[r²SCAN] Ni3ReTe8 (space group P-3m1, trigonal): maximum local magnetic moment = 0.98 μB, saturation magnetisation μ_0M_s = 0.00 T, Fermi-level spin polarization magnitude = 0.00 %, energy change from FM to the most stable non-FM ordering = -10 meV per magnetic atom